a C dangling bond (backed by three Si) with N in place of the C near the interface of SiO2 on the polar faces of 4H-SiC, 1.0 Å into the 4H-SiC from interface 2, the C face, (000-1), of 4H-SiC against SiO2
functional: HSE06
remark: one site in one model; not checked against measurements
passivation reaction energy (negative if exothermic) exchanging atoms with N2 molecules and graphite (Fermi level at mid-gap of 4H-SiC): -3.25 eV